Crystal & Space group & System & Theory & Result \\
\hline
Fe2Mo & P63/mmc & (10-10) surface, 4.0 Å film & PBEsol+SOC & electronic DOS in a window of about ±0.2 eV centered on the Fermi energy 1.371 states/eV per atom; maximum local spin moment 2.469 Bohr magnetons; maximum absolute m_orb over all atomic sites 0.090 Bohr magnetons \\
alpha-Sr2CrO4 & I4/mmm & - & DFT-LDA & electronic DOS in a window of about ±0.2 eV centered on the Fermi energy 0.392 states/eV per atom; degree of spin polarisation around E_F 86.51 %; maximum local spin moment 1.597 Bohr magnetons \\
Zr2InN & R-3m & (11-20) surface, 9.8 Å film & r²SCAN & electronic DOS in a window of about ±0.2 eV centered on the Fermi energy 0.425 states/eV per atom \\
Bi4CuAu5 & - & film, in (110) orientation,, thickness ~12 Å, As replacing the outermost Bi atoms & HSE & electronic DOS in a window of about ±0.2 eV centered on the Fermi energy 0.416 states/eV per atom \\
trigonal RhIr2 & P-3m1 & - & r²SCAN & electronic DOS in a window of about ±0.2 eV centered on the Fermi energy 0.974 states/eV per atom; average v_F 6.379 10⁵ m/s \\
BiZrHfSb & - & film, in (11-20) orientation,, thickness ~10 Å, As replacing the outermost Bi atoms & r²SCAN & electronic DOS in a window of about ±0.2 eV centered on the Fermi energy 0.667 states/eV per atom \\
(010) monoclinic Al6NiTi surface & C2/m & 5.9 Å slab & DFT-LDA & electronic DOS in a window of about ±0.2 eV centered on the Fermi energy 0.652 states/eV per atom \\
orthorhombic dihafnium nitride (Hf2N) & Pnnm & - & optB88-vdW & electronic DOS in a window of about ±0.2 eV centered on the Fermi energy 0.445 states/eV per atom \\
(100) tetragonal Al2Ga2Yb surface & I4/mmm & 8.3 Å slab & r²SCAN+SOC & electronic DOS in a window of about ±0.2 eV centered on the Fermi energy 2.576 states/eV per atom \\
V4W3Cr & P4/mmm & (110) surface, 4.3 Å film & GGA-PBEsol & electronic DOS in a window of about ±0.2 eV centered on the Fermi energy 1.573 states/eV per atom \\
(010) monoclinic BiLa6Se5 surface & C2/m & 19.5 Å slab & DFT-LDA & electronic DOS in a window of about ±0.2 eV centered on the Fermi energy 0.485 states/eV per atom \\
Fe4Pt3Pd2 & C2/m & (001) surface, 7.7 Å film & HSE12s & electronic DOS in a window of about ±0.2 eV centered on the Fermi energy 0.325 states/eV per atom; degree of spin polarisation around E_F -22.20 %; maximum local spin moment 3.688 Bohr magnetons \\